Computed values

| formula | space group | case | method | remark | formation energy E_f [eV] |
|---|---|---|---|---|---|
| ZrTiSn₂Se₈ | P3m1 | neutral v_Sn (site 2 of 2), 48 atoms per supercell, pure elements as reference | r2SCAN+D3(BJ)-ATM | - | 4.78 |
| Hf₃Rh₂NiGa₂Al | Cm | neutral Nᵢ, 27 atoms per supercell, pure elements as reference | SG4 | doubtful: it includes the strain energy of another functional's geometry | -0.99 |
| MgB | R3̄m | neutral Bᵢ, 52-atom cell, B-rich growth conditions | r2SCAN | - | 1.87 |
| Cd₂In₂O₅ | R3m | neutral Cdᵢ, 36 atoms per supercell, pure elements as reference | PBEsol | - | 1.89 |
| TiIrCoGe | I4̄m2 | neutral Ti_Ge, 32 atoms per supercell, pure elements as reference | LDA | doubtful: it includes the strain energy of another functional's geometry | -0.15 |
| AlB3P3As | Pm | neutral As vacancy, 32-atom cell, from the pure elements | r2SCAN | - | 2.78 |
| Sr₅Si₂Bi | I4/mcm | neutral v_Si, 32 atoms per supercell, pure elements as reference | vdW-DF3-opt2 | doubtful: it includes the strain energy of another functional's geometry | 2.07 |
| Cd5ZnS6 | Pm | neutral Cd vacancy (site 4 of 5), 24-atom cell, from the pure elements | LDA | doubtful: it includes the strain energy of another functional's geometry | 4.21 |
| LaAgSeTe | P2₁/c | neutral Te_Se, 32 atoms per supercell, pure elements as reference | r2SCAN | - | 0.93 |
| GeSi₁₂C₃ | P1 | neutral v_Si (site 4 of 12), 32 atoms per supercell, pure elements as reference | HSE06 | doubtful: it includes the strain energy of another functional's geometry | 1.17 |
| Ba₂AuO₂Cl | R3̄m | neutral v_Ba, 42 atoms per supercell, pure elements as reference | r2SCAN | - | 7.65 |
| Zr₄GaC₃ | P6₃/mmc | neutral Ga_Zr (6-fold site), 48 atoms per supercell, pure elements as reference | PBEsol | - | 5.41 |
| CaAgCu4 | F-43m | neutral Cu-on-Ag antisite, 24-atom cell, from the pure elements | r2SCAN+SOC | doubtful: it includes the strain energy of another functional's geometry | 0.50 |
| MnFe₄Co₂Ni | I4/mmm | neutral v_Mn, 32 atoms per supercell, pure elements as reference | PET-OMat-S (machine-learned potential) | - | 1.07 |
| Ga₄Al₃AsSb₆ | P1 | neutral v_Ga (site 3 of 4), 42 atoms per supercell, pure elements as reference | PBEsol | - | 2.11 |
| Mg₄Zr₅ | I4/mmm | neutral Zr_Mg, 27-atom cell, Zr-rich growth conditions | HSE06 | doubtful: it includes the strain energy of another functional's geometry | 0.07 |